Calculated properties

Si(111) surface with each topmost Si atom bonded to one H atom, etch step (*Si)Si(OH)3 + H2O(g) + H2O(g) → *SiH + H2O(g) + Si(OH)4(g) (H2O breaking the last Si-Si back bond, with a second H2O as the proton's relay; once the site has reacted with 2 H2O), 1.15 nm² cell
functional: HSE06-D3(BJ)//r²SCAN+rVV10
remark: not checked against measurements; may include the relief of strain in an etched pit
energy of reaction for infinitely separated reactants and products: -1.22 eV
reaction energy before product desorption (relative to isolated reactants): -2.03 eV
ΔE_des for removal of both gas-phase products: 0.82 eV

layer of adsorbed CN on the Si-terminated PtSi(011) slab (axes labelled so that b < a < c), 1.58 nm² cell
functional: optB88-vdW//rev-vdW-DF2
remark: not checked against measurements; the surface itself rearranges; lies above a mixture of thinner and denser layers in rev-vdW-DF2
ΔEf per adsorbate at θ = 7.6 nm⁻² (ref. CH4(g), NH3(g), H2(g)): 2.61 eV

splitting of the germanium–hydrogen bond of GeH(SiH3)2–H (a cluster mimicking SiGe) by the OH⁻ anion in water, 3 further explicit waters, etchant at 1 mol/L, direct path with no adduct
functional: LC-ωPBE-D3(BJ)/SMD//B3LYP-D4
remark: this method missed its lab check
ΔG of the reactant complex vs. separated reactants (25 °C): 34.9 kJ/mol
free energy barrier measured from the isolated reactants at 25 °C for forming Ge–O and breaking Ge–H with H transfer: 129.9 kJ/mol
ΔG of the product complex vs. separated reactants (25 °C): 28.1 kJ/mol

gas-phase NiCl2 + Al(CH3)3 ligand-exchange product complex before dissociation into Ni(CH3)Cl and Al(CH3)2Cl, triplet
functional: ωB97X-D3(BJ)
molar entropy at 298 K and 1 bar referenced to the isolated reactants: -147.3 J/(mol K)
chlorine–aluminum interatomic distance for the additional bond joining the reactants: 2.30 angstrom
MBO of the extra Cl–Al bond between the two reactants: 0.60
sum of Hirshfeld atomic charges Σq over the fragment from reactant 1: 0.08 e
total spin population on the atoms of the first reactant: 1.78

amorphous In-Zn-O with In:Zn = 1:2, O atom (bonded to 1 In and 3 Zn; 3.53 Å from the defect) at interstitial H (charge +1; as a hydroxyl; nearest metals Zn at 2.5 Å, Zn at 2.5 Å, In at 2.7 Å, In at 2.9 Å and Zn at 3.1 Å)
functional: DFT (r2SCAN)
remark: not checked against measurements; a learned potential made the glass; includes a lasting rearrangement of the glass; without the cell's charged background, about 0.2 eV higher per unit of positive charge; with the core hole its sign may differ
O 1s BE shift (initial state only) vs. mean O BE of the defect-free film: 0.24 eV
initial-state contribution to the O 1s binding energy shift, referenced to the same atom with no defect present: 0.23 eV

wz-GaN:Zn,Ti with 8.33% Zn and 8.33% Ti as percentages of all cation sites, (0001) film at -2% biaxial strain, one quasi-random Ga40Zn4Ti4N48 cell
functional: r²SCAN+rVV10
volume/cation: 22.23 Å3
c/a lattice parameter ratio: 1.672
average internal cell parameter u, in units of c: 0.3722
average in-plane stress (positive = tensile, negative = compressive): -8.9 GPa

hafnium(III) nitride (Fm-3m, no. 225), vacancy-mediated silver diffusion, on Hf's site, paired with a vacancy of Hf
functional: RPBE on r²SCAN geometries
remark: the same calculation in r2SCAN missed its lab check
activation energy of diffusion at a fixed vacancy concentration: 3.35 eV

H–O bond cleavage in adsorbed OH, leaving H* and O*, on RhAl(110) with mixed Al/Rh termination
functional: r²SCAN+rVV10//rev-vdW-DF2
remark: not checked against measurements
ΔrE for separately adsorbed species: -0.43 eV